Simulation summary

Formula & Space group & Case & Functional & Remark & Result \\
\hline
half-Heusler VRuSb & - & (311)-oriented surface, Ru-terminated, with Sb beneath and, on the other side, V-terminated, with Sb beneath & r²SCAN & - & mean surface energy γ 1.67 J/m2; tensile surface stress averaged over both faces and all in-plane directions 0.7 N/m \\
CoTa2F12 & P-1 & - & r2SCAN+U+rVV10 & - & electron affinity of the monolayer 4.58 eV; net magnetisation M of the isolated layer 3 μB per formula unit; layer thickness d (between outermost atomic centres) 7.50 Å; layer-to-layer distance in the crystal 8.31 Å; minimum interlayer atom–atom distance 2.78 Å \\
Ca0.875Sr0.125SnO3 & Pnma & random alloy & r²SCAN & - & mean Ca–O NN distance 2.54 Å; mean Sr–O NN distance 2.61 Å \\
SrTiVO5 & No. 15 & - & r²SCAN & - & local magnetic moment on Ti 0.10 μ_B; local magnetic moment on V 0.65 μ_B \\
SrTiO3 & I4/mcm & Sb migration by the interstitial mechanism, tetragonal, charge +3 & HSE06 & At the highest saddle the closed shell isn't the lowest electronic state & 3D migration barrier 2.34 eV \\
YRu4B4 & No. 142 & (110)-oriented surface, Y-terminated, with RuB beneath and, on the other side, RuB-terminated, with B beneath & r²SCAN & - & mean surface energy γ 2.64 J/m2; tensile surface stress averaged over both faces and all in-plane directions 2.6 N/m \\
TiSnO4 & No. 65 & (100)-oriented surface, O-terminated, with TiSnO2 beneath, from the bulk band edges & r²SCAN & - & E_vac − E_CBM 6.26 eV \\
CuHg2GaTe4 & I-4 & - & r2SCAN+rVV10 & - & electronic density of states N(EF) with SO coupling 0.007 per eV per atom \\
lanthanum vanadite & No. 14 & - & r2SCAN+U & - & nearest-neighbour bond length d(V–O) 1.98 Å; nearest-neighbour bond length d(La–O) 2.39 Å \\
o-hafnia & No. 29 & complex formed by substitutional Al on the Hf site and a H interstitial defect & HSE06 & shallow levels aren't counted & highest stable charge state q_max 1 e; lowest stable charge state -2 e \\
BeP2 & P41212 & (111) surface, ending in half a plane of Be over BeP & r²SCAN & - & offset of occupied surface levels above the VB edge 0.32 eV; energy of the lowest unoccupied surface state below the CBM 0.97 eV; mean tensile surface stress (τ11 + τ22)/2 0.7 N/m \\
Ba3Al4O9 & P-1 & (001) surface, ending in AlO over 2 O & r²SCAN & - & vertical relaxation of surface oxygen (negative towards the centre of the slab) -0.08 Å; vertical relaxation of surface aluminum (negative towards the centre of the slab) -0.31 Å \\